DFT results

We ran DFT (r2SCAN) on a neutral Mo antisite on the S site (Mo_{S}) (next to 2 Mo and 1 W) in a sheet of MoWZrS6 (27-atom cell) and found that its height between the outermost atoms is 3.350 Å, its mean outward shift of the defect site's first shell of neighbours is 0.073 Å and its largest shift of a host atom is 0.227 Å.
When a neutral Se monovacancy (V_{Se}) (site 7 of 7) in a sheet of Ti2Hf2Se7Te (36-atom cell) is calculated with DFT (r2SCAN), the height between the outermost atoms is 3.519 Å, the mean outward shift of the defect site's first shell of neighbours is 0.419 Å and the largest shift of a host atom is 0.439 Å.
When a neutral Te-on-S antisite (site 1 of 2) in a sheet of In4S2Se3Te (20-atom cell) is calculated with hybrid DFT (HSE06), the height between the outermost atoms is 6.928 Å, the mean outward shift of the defect site's first shell of neighbours is 0.202 Å and the largest shift of a host atom is 0.491 Å.
We ran r²SCAN+D3(BJ) on an ultrathin sheet of rhombohedral Th2S2SeH2 (R-3m, no. 166) (2 layers) and found that its height between the outermost atoms is 17.52 Å and its mean spacing of the layers is 10.25 Å.
When an ultrathin sheet of rhombohedral LaHCl2 (R3m, no. 160) (3 layers) is calculated with HSE06+D3, the height between the outermost atoms is 16.79 Å and the mean spacing of the layers is 6.624 Å.
We ran r²SCAN+rVV10 on an ultrathin sheet of triclinic HMnCl3 (P-1, no. 2) (1 layer) (remark: not the ground state) and found that its height between the outermost atoms is 4.472 Å, its lattice constant a is 3.648 Å and its lattice constant b is 9.018 Å.
We ran DFT (r2SCAN) on a neutral O monovacancy (V_{O}) in a sheet of CaO4Cl2 (28-atom cell) and found that its height between the outermost atoms is 4.243 Å, its mean outward shift of the defect site's first shell of neighbours is -0.594 Å and its largest shift of a host atom is 0.602 Å.
When a sheet of LiH2N (C2/c) (1 layer) is calculated with HSE06+D3, the height between the outermost atoms is 3.400 Å, the lattice constant a is 3.364 Å and the lattice constant b is 4.695 Å.